## MgIrAs2 (R3m)
PET-OMat-S (machine-learned potential) results
lowest optical phonon at the zone centre (negative if imaginary): 36.85 cm⁻¹

## Nb1 Se2, 2D form
DFT-PBEsol results
lowest optical phonon at the zone centre (negative if imaginary): 128.0 cm⁻¹

## anti-NiAs-type NbN
DFT-PBE results
lowest optical phonon at the zone centre (negative if imaginary): 167.1 cm⁻¹

## hexagonal NiTe, -1.5% equibiaxial strain in (0001)
DFT-PBEsol results
lowest optical phonon at the zone centre (negative if imaginary): 116.2 cm⁻¹